Calculations on the reaction OH* + AcOH → OAc* + H2O (AcOH = acetic acid) on native copper oxide modeled as Cu<sub>2</sub>O(100) with 5.6 bridging OH nm⁻² (surface cell area 1.43 nm², p = 10 Pa) with transition-state theory on r2SCAN+rVV10 (remark: this method missed its lab check on sticking probabilities) yield an Arrhenius activation energy at 250 °C, relative to the adsorbed state of 0.44 eV, a log10 of the prefactor of the reaction from the adsorbed state in s⁻¹ at 250 °C of 12.5, a decadic logarithm of the rate coefficient in s⁻¹ for reaction out of the adsorbed state at 250 °C of 8.3, a log k<sub>b</sub> (base 10, backward reaction, s⁻¹) at 250 °C of 11.4 and a lg of the reactive collision probability at the surface at 250 °C of -0.9.
Calculations on the reaction Ru(EtCp)2 → C14H17Ru* + H* (by C-H scission; Ru(EtCp)2 = bis(ethylcyclopentadienyl)ruthenium) at a full inhibitor layer of 1,2-ethanedithiol (bound by ethanedithiol → C2H5S2* + ½ H2; 3.2 per nm²) on clean (0001) facet of Ru (surface cell area 1.57 nm², p = 10 Pa) with transition-state theory on rev-vdW-DF2//r2SCAN+rVV10 (remark: not checked against measurements; the inhibitors move aside, over an unknown barrier; with estimated vibrations) yield an Arrhenius activation energy at 250 °C, relative to the adsorbed state of 0.89 eV, a decadic logarithm of the rate coefficient in s⁻¹ for reaction out of the adsorbed state at 250 °C of 4.3 and a lg of the reactive collision probability at the surface at 250 °C of -8.7.
Calculations on the reaction Mo(NtBu)2(NMe2)* + H2 → MoH(NtBu)2* + HNMe2 on methylated amorphous SiO2 (a model of SiOCH), with 2.8 Si-CH3 and 1.4 OH per nm², carrying the product of O-H* + Mo(NtBu)2(NMe2)2 → O-Mo(NtBu)2(NMe2)* + HNMe2 (surface cell area 1.45 nm², p = 10 Pa) with transition-state theory on optB88-vdW//r2SCAN+rVV10 (remark: not checked against measurements; one patch of a glass that a learned potential made; the reference surface relaxed to a lower form; the slab may have a lower form) yield an Arrhenius activation energy at 250 °C, relative to the adsorbed state of 1.34 eV, a decadic logarithm of the rate coefficient in s⁻¹ for reaction out of the adsorbed state at 250 °C of -2.4, a log k<sub>b</sub> (base 10, backward reaction, s⁻¹) at 250 °C of 0.1, an Arrhenius activation energy of the gaseous product's desorption step, 250 °C of 1.03 eV, a base-10 logarithm of the product desorption rate constant in s⁻¹ at 250 °C of 7.5 and a lg of the reactive collision probability at the surface at 250 °C of -15.5.
Calculations on the reaction [C2H3O2]* + HfCl4 → Cl* + [C2H3O2]HfCl3* at a full inhibitor layer of acetic acid (bound by AcOH + OH* → C2H3O2* + H2O; 4.1 per nm²) on amorphous MoO3 with 4.1 OH per nm² (a model of molybdenum's native oxide) (1.46 nm² cell, gas at 10 Pa) with transition-state theory on HSE06-D3(BJ)//r2SCAN+rVV10 (remark: not checked against measurements; a lower path may exist; a structure isn't fully relaxed; from a constrained structure, not a true saddle; one patch of a glass that a learned potential made; other bonds change too; the reference layer relaxed to a lower form; with estimated vibrations) yield an Arrhenius activation energy at 250 °C, relative to the adsorbed state of 0.68 eV, a decadic logarithm of the rate coefficient in s⁻¹ for reaction out of the adsorbed state at 250 °C of 6.5 and a log10 of the site-normalized forward reaction rate in s⁻¹ at 250 °C, treating the reaction as irreversible of 2.9.
With transition-state theory on optB88-vdW//r2SCAN+rVV10, we obtain for the reaction O-H* + SnCl4 → O-SnCl3* + HCl on a-Si<sub>2</sub>N<sub>2</sub>O with NH<sub>2</sub>, OH and NH surface densities of 1.7, 3.4 and 3.4 nm⁻² (surface cell area 1.18 nm², p = 10 Pa) (remark: r2SCAN+rVV10 missed its lab check on sticking probabilities; its edge-sharing tetrahedra may be unusually reactive; one patch of a glass that a learned potential made; the slab has a lower form; with estimated vibrations) an Arrhenius activation energy at 250 °C, relative to the adsorbed state of 0.75 eV, a decadic logarithm of the rate coefficient in s⁻¹ for reaction out of the adsorbed state at 250 °C of 5.3, a log k<sub>b</sub> (base 10, backward reaction, s⁻¹) at 250 °C of 11.7 and a lg of the reactive collision probability at the surface at 250 °C of -1.9.
With transition-state theory on rev-vdW-DF2//r2SCAN+rVV10, we obtain for the reaction Ru(chd)(CO)3 → RuC8H7O2* + H* + CO* (in which further bonds part too; Ru(chd)(CO)3 = tricarbonyl(1,3-cyclohexadiene)ruthenium) on clean (111) facet of Cu (surface cell area 0.88 nm², p = 10 Pa) (remark: this method missed its lab check on sticking probabilities; a lower, reacted state exists; with estimated vibrations) an Arrhenius activation energy at 250 °C, relative to the adsorbed state of 1.15 eV, a decadic logarithm of the rate coefficient in s⁻¹ for reaction out of the adsorbed state at 250 °C of 3.3 and a lg of the reactive collision probability at the surface at 250 °C of -9.9.
With transition-state theory on ωB97M-V//r2SCAN+rVV10, we obtain for the reaction [C4H7O2]* + Mo(CO)6 → [C4H7O2]Mo(CO)5* + CO at a full inhibitor layer of butanoic acid (bound by nPrCOOH + OH* → C4H7O2* + H2O; 4.5 per nm²) on amorphous Al2O3 with 7.2 OH per nm² (1.11 nm² cell, gas at 10 Pa) (remark: not checked against measurements; one patch of a glass that a learned potential made; the slab has a lower form; with estimated vibrations) an Arrhenius activation energy at 250 °C, relative to the adsorbed state of 1.59 eV, a decadic logarithm of the rate coefficient in s⁻¹ for reaction out of the adsorbed state at 250 °C of -3.0, a log k<sub>b</sub> (base 10, backward reaction, s⁻¹) at 250 °C of 9.6 and a lg of the reactive collision probability at the surface at 250 °C of -15.4.
Calculations on the reaction N-H* + Ru(EtCp)2 → N-Ru(EtCp)* + EtCpH (Ru(EtCp)2 = bis(ethylcyclopentadienyl)ruthenium) at a full inhibitor layer of dichlorodimethylsilane (bound by SiMe2Cl2 + H* → SiC2H6Cl* + HCl; 2.6 per nm²), less one molecule per cell, on amorphous Si<sub>3</sub>N<sub>4</sub> with 4.3 NH<sub>2</sub> and 4.3 NH per 100 Å² of surface (surface cell area 1.16 nm², p = 10 Pa) with transition-state theory on rev-vdW-DF2//r2SCAN+rVV10 (remark: not checked against measurements; its edge-sharing tetrahedra may be unusually reactive; one patch of a glass that a learned potential made; the slab has a lower form; with estimated vibrations) yield an Arrhenius activation energy at 250 °C, relative to the adsorbed state of 2.58 eV, a decadic logarithm of the rate coefficient in s⁻¹ for reaction out of the adsorbed state at 250 °C of -11.9, a log k<sub>b</sub> (base 10, backward reaction, s⁻¹) at 250 °C of 4.8, an Arrhenius activation energy of the gaseous product's desorption step, 250 °C of 0.92 eV, a base-10 logarithm of the product desorption rate constant in s⁻¹ at 250 °C of 9.5 and a lg of the reactive collision probability at the surface at 250 °C of -23.3.
Calculations on the reaction O-H* + Ru(tmm)(CO)3 → O-Ru(CO)3(tmm·H)* (Ru(tmm)(CO)3 = tricarbonyl(trimethylenemethane)ruthenium) at a full inhibitor layer of ethanol (bound by EtOH + OH* → C2H5O* + H2O; 4.7 per nm²), less one molecule per cell, on amorphous Ta<sub>2</sub>O<sub>5</sub> surface bearing 4.7 OH groups per nm² (surface cell area 1.27 nm², p = 10 Pa) with transition-state theory on rev-vdW-DF2//r2SCAN+rVV10 (remark: not checked against measurements; one patch of a glass that a learned potential made; the slab has a lower form; with estimated vibrations) yield an Arrhenius activation energy at 250 °C, relative to the adsorbed state of 1.18 eV, a decadic logarithm of the rate coefficient in s⁻¹ for reaction out of the adsorbed state at 250 °C of 0.9, a log k<sub>b</sub> (base 10, backward reaction, s⁻¹) at 250 °C of 1.4 and a log10 of the site-normalized forward reaction rate in s⁻¹ at 250 °C, treating the reaction as irreversible of -8.4.
Calculations on the reaction O-H* + HfCl4 → O-HfCl3* + HCl at a full inhibitor layer of (dimethylamino)trimethylsilane (bound by SiMe3(NMe2) + H* → SiC3H9* + C2H7N; 2.5 per nm²) on amorphous HfO<sub>2</sub> surface bearing 6.7 OH groups per nm² (surface cell area 1.19 nm², p = 10 Pa) with transition-state theory on optB88-vdW//r2SCAN+rVV10 (remark: not checked against measurements; one patch of a glass that a learned potential made; with estimated vibrations) yield an Arrhenius activation energy at 250 °C, relative to the adsorbed state of 0.87 eV, a decadic logarithm of the rate coefficient in s⁻¹ for reaction out of the adsorbed state at 250 °C of 4.7, a log k<sub>b</sub> (base 10, backward reaction, s⁻¹) at 250 °C of 8.4 and a lg of the reactive collision probability at the surface at 250 °C of -3.4.
Calculations on the reaction O-H* + HfCpCl3 → O-Hf(C5H5)Cl2* + HCl (HfCpCl3 = trichloro(cyclopentadienyl)hafnium) on TiN(111), with a full layer of O in the places of the next N, and H on one O in three (0.93 nm² cell, gas at 10 Pa) with transition-state theory on r2SCAN+rVV10 (remark: this method missed its lab check on sticking probabilities; a lower path may exist; other bonds change too) yield an Arrhenius activation energy at 250 °C, relative to the adsorbed state of 0.70 eV, a log10 of the prefactor of the reaction from the adsorbed state in s⁻¹ at 250 °C of 11.8, a decadic logarithm of the rate coefficient in s⁻¹ for reaction out of the adsorbed state at 250 °C of 5.1, a log k<sub>b</sub> (base 10, backward reaction, s⁻¹) at 250 °C of 1.9 and a lg of the reactive collision probability at the surface at 250 °C of -4.9.
With transition-state theory on optB88-vdW//r2SCAN+rVV10, we obtain for the reaction [C6H5N]H* + GaCl3 → [C6H5N]GaCl2* + HCl at a full inhibitor layer of aniline (bound by aniline → C6H6N* + ½ H2; 2.6 per nm²) on bare Mo(110) (1.54 nm² cell, gas at 10 Pa) (remark: not checked against measurements; from a constrained structure, not a true saddle; the true top may be higher; with estimated vibrations) an Arrhenius activation energy at 250 °C, relative to the adsorbed state of 1.99 eV, a decadic logarithm of the rate coefficient in s⁻¹ for reaction out of the adsorbed state at 250 °C of -6.1 and a lg of the reactive collision probability at the surface at 250 °C of -10.2.
With transition-state theory on optB88-vdW//r2SCAN+rVV10, we obtain for the reaction MoCl5 → MoCl4* + Cl* at a full inhibitor layer of (dimethylamino)trimethylsilane (bound by SiMe3(NMe2) → SiC5H14N* + ½ H2; 2.0 per nm²), less one molecule per cell, on clean (0001) facet of Co (surface cell area 1.47 nm², p = 10 Pa) (remark: not checked against measurements; with estimated vibrations) an Arrhenius activation energy at 400 °C, relative to the adsorbed state of 0.21 eV, a decadic logarithm of the rate coefficient in s⁻¹ for reaction out of the adsorbed state at 400 °C of 11.7, a log k<sub>b</sub> (base 10, backward reaction, s⁻¹) at 400 °C of 12.9 and a log10 of the site-normalized forward reaction rate in s⁻¹ at 400 °C, treating the reaction as irreversible of 4.1.
Calculations on the reaction [C4H9S]* + MoCl5 → Cl* + [C4H9S]MoCl4 at a full inhibitor layer of butanethiol (bound by BuSH + OH* → C4H9S* + H2O; 4.1 per nm²) on amorphous WO<sub>3</sub> surface bearing 4.1 OH groups per square nanometer, a model of the native oxide on W metal (surface cell area 1.46 nm², p = 10 Pa) with transition-state theory on optB88-vdW//r2SCAN+rVV10 (remark: not checked against measurements; a lower path may exist; an unconfirmed saddle; one patch of a glass that a learned potential made; with estimated vibrations) yield an Arrhenius activation energy at 400 °C, relative to the adsorbed state of 1.02 eV, a decadic logarithm of the rate coefficient in s⁻¹ for reaction out of the adsorbed state at 400 °C of 4.8 and a lg of the reactive collision probability at the surface at 400 °C of -6.4.
Calculations on the reaction O-H* + HfCl4 → O-HfCl3* + HCl at a full inhibitor layer of trimethoxy(propyl)silane (bound by Si(nPr)(OMe)3 + H* → SiC5H13O2* + CH4O; 2.0 per nm²) on amorphous TiO<sub>2</sub> surface bearing 4.1 OH groups per nm² (surface cell area 1.46 nm², p = 10 Pa) with transition-state theory on HSE06-D3(BJ)//r2SCAN+rVV10 (remark: not checked against measurements; from a constrained structure, not a true saddle; one patch of a glass that a learned potential made; the rate leaves out the wait in a deeper state, so may be far too fast; the top may be a constrained point on the way into the layer; with estimated vibrations) yield an Arrhenius activation energy at 250 °C, relative to the adsorbed state of 0.89 eV, a decadic logarithm of the rate coefficient in s⁻¹ for reaction out of the adsorbed state at 250 °C of 4.9 and a lg of the reactive collision probability at the surface at 250 °C of -0.3.
With transition-state theory on HSE06-D3(BJ)//r2SCAN+rVV10, we obtain for the reaction O-H* + HfCp(OMe)3 → O-Hf(OMe)3* + CpH (HfCp(OMe)3 = (cyclopentadienyl)trimethoxohafnium) on hydroxylated monoclinic ZrO<sub>2</sub>(-111) with 4.5 bridging OH nm⁻² (surface cell area 1.33 nm², p = 10 Pa) (remark: r2SCAN+rVV10 missed its lab check on sticking probabilities; includes a rearrangement of the surface) an Arrhenius activation energy at 250 °C, relative to the adsorbed state of 0.70 eV and a decadic logarithm of the rate coefficient in s⁻¹ for reaction out of the adsorbed state at 250 °C of 7.6.
With transition-state theory on rev-vdW-DF2//r2SCAN+rVV10, we obtain for the reaction Mo(NMe2)4 → C8H23MoN4* + H* (by C-H scission; Mo(NMe2)4 = tetrakis(dimethylamido)molybdenum) at a full inhibitor layer of acetylacetone (enol) (bound by Hacac → C5H7O2* + ½ H2; 2.7 per nm²) on bare W(110) (1.48 nm² cell, gas at 10 Pa) (remark: not checked against measurements; with estimated vibrations) an Arrhenius activation energy at 250 °C, relative to the adsorbed state of 1.71 eV, a decadic logarithm of the rate coefficient in s⁻¹ for reaction out of the adsorbed state at 250 °C of -7.9 and a lg of the reactive collision probability at the surface at 250 °C of -21.3.
With transition-state theory on rev-vdW-DF2//r2SCAN+rVV10, we obtain for the reaction HfCl4 → HfCl3* + Cl* at a full inhibitor layer of aniline (bound by aniline → aniline*; 1.8 per nm²) on clean (111) facet of Pt (surface cell area 1.67 nm², p = 10 Pa) (remark: not checked against measurements; from a constrained structure, not a true saddle; the top may be a constrained point on the way into the layer; with estimated vibrations) an Arrhenius activation energy at 250 °C, relative to the adsorbed state of 0.43 eV, a decadic logarithm of the rate coefficient in s⁻¹ for reaction out of the adsorbed state at 250 °C of 9.3, a log k<sub>b</sub> (base 10, backward reaction, s⁻¹) at 250 °C of 4.7 and a log10 of the site-normalized forward reaction rate in s⁻¹ at 250 °C, treating the reaction as irreversible of 4.1.